First-principles data

With HSE06-D3(BJ)//r2SCAN+rVV10, we obtain for the reaction O-Ru(C5H5)(CO)2* + H2O → O-Ru(OH)(CO)2* + CpH (co-reactant's ligand exchange; following O-H* + RuCpEt(CO)2 → O-Ru(C5H5)(CO)2* + C2H6; the grafted Ru is bonded to one O of the surface) on SiO2(101) surface (α-cristobalite) bearing 4.9 OH/nm² as single silanols (1.63 nm² cell) (remark: r2SCAN+rVV10 missed its lab check on barriers) a barrier height referenced to the adsorbed state of 1.94 eV, an apparent barrier referenced to separated reactants of 1.28 eV, an Ea,rev (from adsorbed products) of 0.43 eV and a ΔE‡_overall, largest rise from any state to a subsequent one, desorption step included of 3.13 eV.